DFT results

Crystal & Symmetry & System & Theory & Result \\
\hline
In2Al2P3As(11-20) surface & P3m1 & film 6.1 angstroms in thickness & HSE06 & mean distance to the nearest neighbour 2.418 Å; distance between the film's outermost nuclei 4.608 Å; shortest distance between two atoms 2.308 Å \\
B20 PdGa & - & - & N12 & theoretical band gap 0.00 eV \\